DFT results

Crystal, Space group, System, Method, Result
Cu₂PbO₂, "C2/c, monoclinic", "temperature: 600, bands: hse06, carriers: holes, doping: 19", "AMSET without the carriers' screening of phonons (r2SCAN's bands fitted to HSE06's, with spin-orbit coupling)", "Seebeck coefficient calculated with AMSET at 600 K and a hole concentration of 10¹⁹ cm⁻³ 585 μV/K; AMSET-calculated p-type power factor maximized over carrier concentration at 600 K 5.9 μW/(cm K²); p-type PF_max (AMSET, best axis, 600 K) 9.2 μW/(cm K²); AMSET p-type PF_best/PF_worst at 600 K and the optimal doping for the best axis 2.5; p-type zT_max at 600 K for an assumed κ_lat 0.32"
BiBaNa, "P6̄2m, hexagonal", -, HSE06 hybrid DFT, magnetization M 0.00 μB per atom